Calculated properties

When SrZnBiH in P3m1 is calculated with PET-OMat-S (machine-learned potential), the bulk modulus is 39 GPa. When RbNa2AgO2 in I4/mmm (lattice fixed to that of CsNa2AgO2) is calculated with PBEsol, the bulk modulus is 31 GPa. When CsRbLi2Cd2Te4 in C222 is calculated with HSE06, the bulk modulus is 18 GPa. When MnRhTe in F-43m is calculated with PBEsol, the bulk modulus is 129 GPa. When PbMgSe2 in P4/mmm (P-1-ordered, unlike-pair fraction 67%) is calculated with PET-OMat-S (machine-learned potential), the bulk modulus is 54 GPa. When LiLuNiGe in F-43m is calculated with PBEsol, the bulk modulus is 105 GPa. We ran AM05 on InPbI3 in Cmcm and found that its bulk modulus is 21 GPa. We ran SevenNet-0 (machine-learned potential) on Sc3Sn in Pm-3m and found that its bulk modulus is 69 GPa. When HfTiBr6 in Fm-3m is calculated with SevenNet-l3i5 (machine-learned potential) (remark: not the ground state), the bulk modulus is 36 GPa. When Y3Se2S2 in C2/m is calculated with MACE-MPA-0 (machine-learned potential), the bulk modulus is 51 GPa. We ran PBEsol on CrOF2 in P4/mmm (remark: not the ground state) and found that its bulk modulus is 147 GPa. When Ta6NiAs2 in P-62m is calculated with SevenNet-l3i5 (machine-learned potential), the bulk modulus is 198 GPa.